AlSiTe$_3$ (P$\bar{3}$1m)
functional: r2SCAN+rVV10
volume: 29 Å³/atom

LiMn$_2$F$_7$ (C2/c)
functional: r2SCAN+U
volume: 11 Å³/atom